Task: estimate the LDA result for MgScCu2Ga2 (P-3m1).
Answer: mean density of states in a window of roughly ±0.2 eV centred on EF 0.447 states/eV per atom

Task: estimate the LDA result for the (100) surface of In₃NSb₂ (I4̄m2) (8.4 Å thick).
Answer: mean density of states in a window of roughly ±0.2 eV centred on EF 0.191 states/eV per atom

Task: estimate the HISS+SOC result for the (110) surface of delta-platinum dibismuthide (8.6 Å thick) (remark: doubtful).
Answer: mean density of states in a window of roughly ±0.2 eV centred on EF 0.349 states/eV per atom

Q: What does r2SCAN give for Rh₂PtIn (I4/mmm)?
A: The mean density of states in a window of roughly ±0.2 eV centred on EF is 1.269 states/eV per atom and the mean carrier speed at the Fermi energy is 2.189 10⁵ m/s.

Q: What does v2-sregTM give for the (110) surface of YScIrNi (F4̄3m) (6.9 Å thick) (remark: doubtful)?
A: The mean density of states in a window of roughly ±0.2 eV centred on EF is 0.772 states/eV per atom.

Task: estimate the HSE06 result for the (001) surface of Ta₂WGe₃Si₃ (C2) (19.8 Å thick).
Answer: mean density of states in a window of roughly ±0.2 eV centred on EF 0.341 states/eV per atom

Q: What does vdW-DF2 give for the (001) surface of MnCo₂ (Cmcm) (3.9 Å thick)?
A: The mean density of states in a window of roughly ±0.2 eV centred on EF is 1.551 states/eV per atom, the spin polarisation in the vicinity of the Fermi level is 4.98 % and the highest spin magnetic moment among all atomic sites is 1.002 μ_B.

Task: estimate the PBEsol result for the (101̄0) surface of Ca₃IrIn₃Ge₂ (P6̄2m) (6.3 Å thick).
Answer: mean density of states in a window of roughly ±0.2 eV centred on EF 0.823 states/eV per atom